{"formula": "NbCrS5", "sg": "P2_1/m", "case": "2D form, 2 layers", "xc": "r²SCAN+rVV10", "magnetic moment [Bohr magnetons per atom]": 0.37}
{"formula": "Rb2NaHgF6(100)", "sg": "I4/m", "case": "9.2 Å film", "xc": "r²SCAN+SOC", "remark": "doubtful: it includes the strain energy of another functional's geometry", "surface energy σ [J/m²]": 0.39}
{"formula": "ReOCl4", "sg": "I4", "case": "neutral O vacancy, 30-atom cell", "xc": "DFT-r2SCAN", "total spin moment m_s of the cell [μ_B]": 7, "maximum site-projected spin moment [μ_B]": 0.938}
{"formula": "Sr2ZnPBi", "sg": "P2_1/m", "xc": "N12", "E_form [eV per atom]": -0.66}
{"formula": "Co4CuSe8(001)", "sg": "F-43m", "case": "14.6 Å film", "xc": "vdW-DF3-opt2", "electronic density of states near the Fermi level (within about 0.2 eV) [states/eV per atom]": 0.564}
{"formula": "ordered Rb0.5Na0.5HgBr3(11-20)", "sg": "R-3", "case": "7.1 Å film", "xc": "DFT-PBEsol", "remark": "doubtful: the cells may differ in a second way, such as a distortion that only some of them made, so their differences needn't come from the stated change", "surface energy σ [J/m²]": 0.07}
{"formula": "MnFe7(100)", "sg": "Cmmm", "case": "5.6 Å film", "xc": "DFT-HSE06", "electronic density of states near the Fermi level (within about 0.2 eV) [states/eV per atom]": 0.266, "spin polarisation in the vicinity of the Fermi level [%]": -22.84, "maximum site-projected spin moment [μ_B]": 4.131}
{"formula": "Na2LiLu3Rh3Sb3", "sg": "Imm2", "xc": "AM05", "remark": "doubtful: it includes the strain energy of another functional's geometry", "alloy formation enthalpy from the F-43m parent compounds LiLuRhSb and NaLuRhSb [meV/atom]": 4.601}
{"formula": "Zr6MoAg", "sg": "C2/m", "xc": "PET-OMat-S (machine-learned potential)", "modulus of rigidity (Hill average) [GPa]": 34.55, "polycrystalline Young's modulus (Hill) [GPa]": 93.00, "Poisson's ratio (Hill)": 0.346, "longitudinal acoustic velocity (polycrystalline average) [km/s]": 4.472, "speed of sound (shear waves, polycrystal) [km/s]": 2.170, "Θ_D (elastic) [K]": 262.1}
{"formula": "Ba3Pd2Ga2", "sg": "Immm", "xc": "PET-OMAD-S (machine-learned potential)", "atomic volume [Å³/atom]": 28.8}
{"formula": "Cu3Zn", "sg": "C2/m", "case": "neutral Cu vacancy (site 2 of 3), 32-atom cell, Zn-rich", "xc": "DFT-r2SCAN", "E_form [eV]": 0.84}
{"formula": "Ca3Ga4Al2", "sg": "C2/m", "case": "neutral O interstitial, 27-atom cell", "xc": "DFT-PBEsol", "electronic density of states near the Fermi level (within about 0.4 eV) [states/eV per atom]": 0.320}
{"formula": "YSc3Cu4", "sg": "P4/mmm", "case": "neutral Sc vacancy (site 2 of 3), 32-atom cell", "xc": "BEEF-vdW", "electronic density of states near the Fermi level (within about 0.4 eV) [states/eV per atom]": 0.817}
{"formula": "ordered GeSe0.5Te0.5", "sg": "Pmc2_1", "case": "2D form, 2 layers", "xc": "MS2", "remark": "doubtful: the cells may differ in a second way, such as a distortion that only some of them made, so their differences needn't come from the stated change", "theoretical band gap E_g [eV]": 0.63}
{"formula": "In3AlAsSb3", "sg": "P3m1", "case": "S substituting for As, 1 in 4", "xc": "r²SCAN+SOC", "substitutional energy [eV]": 0.07}
{"formula": "Cs2CaI2Cl2", "sg": "I4/mmm", "xc": "PET-MAD-S 1.6 (machine-learned potential)", "atomic volume [Å³/atom]": 46.5}
{"formula": "Tl2HgSiTe4", "sg": "I-42m", "case": "(001) surface, 10.5 Å film", "xc": "DFT-PBEsol", "theoretical band gap E_g [eV]": 0.00}
{"formula": "ordered CaRhSn0.5Si0.5N", "sg": "P2_1/m", "xc": "DFT-r2SCAN", "average distance from Sn to the nearest atom [Å]": 1.986}
{"formula": "Nb5Ga4", "sg": "P6_3/mcm", "case": "substitutional In impurity at the Ga site (9-fold site), 1 in 16", "xc": "rev-vdW-DF2", "remark": "doubtful: it includes the strain energy of another functional's geometry", "substitutional energy [eV]": 1.09}
{"formula": "InAl2N3", "sg": "R3", "case": "neutral Al vacancy (site 2 of 2), 24-atom cell", "xc": "r²SCAN+D4", "total spin moment m_s of the cell [μ_B]": 3, "maximum site-projected spin moment [μ_B]": 0.625}
{"formula": "VCrMnSi", "sg": "F-43m", "xc": "PBEsol+DMFT", "maximum PM-phase persistent d-shell moment [μ_B]": 0.729, "maximum short-time (τ = 0) d-shell moment [μ_B]": 2.066, "quasiparticle mass enhancement 1/Z": 1.701}
{"formula": "RuO3(11-20)", "sg": "P6_322", "case": "7.1 Å film", "xc": "DFT-HSE06", "theoretical band gap E_g [eV]": 0.00}
{"formula": "CoNi7", "sg": "P-6m2", "case": "neutral C interstitial, 24-atom cell", "xc": "DFT-r2SCAN", "remark": "doubtful", "total spin moment m_s of the cell [μ_B]": 17.92}
{"formula": "In2AuCoSb2", "case": "(11-20) film, about 9 Å thick (on the ordered crystal's own axes), with Ag for the outermost In", "xc": "DFT-HSE06", "remark": "doubtful", "vacuum work function [eV]": 4.61}
{"formula": "Ta2TiC3", "sg": "P-3m1", "case": "substitutional N impurity at the C site (site 4 of 4), 1 in 24", "xc": "DFT-PBEsol", "substitutional energy [eV]": -1.06}
{"formula": "Zr4NbCN4", "sg": "R3m", "case": "neutral N vacancy (site 1 of 4), 30-atom cell", "xc": "DFT-r2SCAN", "average outward breathing displacement of the defect's nearest neighbours [Å]": 0.071, "max. displacement of host atoms [Å]": 0.087}
{"formula": "Pd9CuIn2", "sg": "P4/mmm", "case": "neutral Cu on the Pd site (site 2 of 4), 24-atom cell", "xc": "HISS", "electronic density of states near the Fermi level (within about 0.4 eV) [states/eV per atom]": 0.464}
{"formula": "ordered Cd0.4Zn0.6Te", "sg": "Cm", "case": "neutral H at an interstitial site, 30-atom cell, from the pure elements", "xc": "PET-OMat-S (machine-learned potential)", "E_form [eV]": 1.69}
{"formula": "Ge2Si3", "sg": "I-4m2", "case": "neutral Ge vacancy (next to 2 Ge and 2 Si), 50-atom cell, Si-rich", "xc": "DFT-PBEsol", "E_form [eV]": 2.89}
{"formula": "Cs2TiClBr5(100)", "sg": "I4mm", "case": "14.9 Å film", "xc": "HISS+SOC", "theoretical smallest direct gap [eV]": 3.237}
{"formula": "IrPdGe2", "sg": "Pmn21", "xc": "DFT-PBEsol", "theoretical band gap E_g [eV]": 0.00}
{"formula": "CsF2", "case": "thin (001)-oriented layer, about 11 Å thick", "xc": "DFT-HSE06", "theoretical band gap E_g [eV]": 0.00}